{"formula": "F at the Σ5 (310)[001] symmetric tilt grain boundary in fcc Cu", "case": "1.24 solute atoms per nm²", "xc": "r²SCAN", "remark": "this method missed its lab check", "min. E_seg, E(most stable segregation site) − E(most stable site in bulk Cu) [eV]": -1.10}